Simulation summary

According to r2SCAN, ordered Si₀.₅Sn₀.₅ [Fm-3m] (remark: doubtful: it includes the strain energy of another functional's geometry) has an energy difference ΔE with respect to the Pmma phase of -96.13 meV/atom.